Simulation summary

r²SCAN run on Al2Ga4P3Sb3 in Pm, B dopant on a Ga site (next to 1 P and 3 Sb), 1 in every 8 substituted finished: substitution energy = 1.17 eV
PBEsol run on Ni3CoCa2As4 in C222, Mn dopant on a Ni site (4-fold site), 1 in every 9 substituted (remark: doubtful) finished: substitution energy = 0.34 eV
PBEsol run on Ag3PdBa2Sb4 in P-4m2, Pb dopant on an Ag site (4-fold site), 1 in every 12 substituted finished: substitution energy = 0.86 eV
PBEsol run on VRb2Cl4Br2 in I4/mmm, Ba dopant on a Rb site, 1 in every 8 substituted finished: substitution energy = -2.92 eV
LDA run on Y8CTe3S3 in R-3m, P dopant on a S site, 1 in every 6 substituted (remark: doubtful: it includes the strain energy of another functional's geometry) finished: substitution energy = 1.02 eV
LDA run on Pd7Ru in Fm-3m, Mn dopant on a Ru site, 1 in every 4 substituted (remark: doubtful: it includes the strain energy of another functional's geometry) finished: substitution energy = 0.31 eV
r²SCAN run on BeNa2GeSe4 in I-4, Al dopant on a Ge site, 1 in every 4 substituted finished: substitution energy = -0.51 eV
vdW-DF2 run on Pd2Al in Pnma, Ga substituting for Pd (site 2 of 2), 1 in 16 (remark: doubtful: it includes the strain energy of another functional's geometry) finished: substitution energy = 0.79 eV
MACE-MPA-0 (machine-learned potential) run on Bi2SrO6 in P-31m, Ba dopant on a Sr site, 1 in every 6 substituted finished: substitution energy = 0.19 eV
BEEF-vdW run on blue gold (In2Au), Ag dopant on an In site, 1 in every 16 substituted (remark: doubtful) finished: substitution energy = 0.34 eV
optB88-vdW run on Ta2Hf3S3Se7 in P3m1, As dopant on a S site (site 2 of 3), 1 in every 9 substituted (remark: doubtful: it includes the strain energy of another functional's geometry) finished: substitution energy = 2.70 eV
HSE06 run on CsHg2InSe4 in I222, S substituting for Se, 1 in 16 finished: substitution energy = 0.05 eV
SOGGA11 run on In4Co2Sc3 in P-6, Rh dopant on a Co site (6-fold site), 1 in every 6 substituted (remark: doubtful: it includes the strain energy of another functional's geometry) finished: substitution energy = -1.14 eV
MACE-MPA-0 (machine-learned potential) run on PtCo4Ti in F-43m, Rh dopant on a Co site, 1 in every 16 substituted finished: substitution energy = 0.17 eV
r2SCAN+SOC run on TaCo2P2 in P-3m1, Cl substituting for P, 1 in 12 (remark: doubtful: it includes the strain energy of another functional's geometry) finished: substitution energy = 3.44 eV
PBEsol run on AlGaInSb3 in Amm2, Zn dopant on an Al site, 1 in every 4 substituted finished: substitution energy = 0.14 eV
r2SCAN-L run on BaSi2 in P6/mmm, Cu substituting for Si, 1 in 24 (remark: doubtful: it includes the strain energy of another functional's geometry) finished: substitution energy = -1.01 eV
PBEsol run on Al2ScSi in P4/mmm, Ge dopant on an Al site, 1 in every 16 substituted finished: substitution energy = 0.07 eV
HSE06 run on PdRh2 in I4/mmm, Ru dopant on a Rh site, 1 in every 18 substituted finished: substitution energy = 0.02 eV
r²SCAN run on WRuO5 in Pmma, P dopant on an O site (next to 2 Ru), 1 in every 20 substituted finished: substitution energy = 4.28 eV
LDA run on Ga3PdCa3Ge2 in P31m, Sn dopant on a Ge site, 1 in every 6 substituted (remark: doubtful: it includes the strain energy of another functional's geometry) finished: substitution energy = 0.34 eV
SevenNet-0 (machine-learned potential) run on GaMo4Te4S4 in I-4m2, Se dopant on a S site, 1 in every 8 substituted finished: substitution energy = 0.33 eV
LDA run on InCu4Pd in F-43m, Fe dopant on a Cu site, 1 in every 16 substituted (remark: doubtful: it includes the strain energy of another functional's geometry) finished: substitution energy = 1.02 eV
r²SCAN run on Ga3NiRh2 in P4/mmm, Zn dopant on a Ga site (14-fold site), 1 in every 12 substituted finished: substitution energy = -0.01 eV